Simulation summary

Calculations on cubic perovskite SrNbO3 [Pm-3m] with r²SCAN (remark: doubtful: it includes the strain energy of another functional's geometry) yield a heat of formation of -3.14 eV/atom.
With rigid-ion Morse (force field), we obtain for orthorhombic SnSiO4 [Cmmm] (-0.8% uniaxial strain along [100]) a total energy per atom referenced to zero strain of 0.651 meV per atom and a uniaxial stress (tension positive) of -2.595 GPa.
Calculations on thortveitite-type Y2Si2O7 (+3% biaxial strain in the (001) plane, other dimensions held) with GGA-PBEsol yield an electron effective mass of 0.52 m_e.
With GGA-PBEsol, we obtain for KNaTe [Pnma] a lowest zone-centre optic mode frequency (negative when imaginary) of 53.40 1/cm, an average high-frequency dielectric constant of 4.523 and a mean long-wavelength refractive index of 2.127.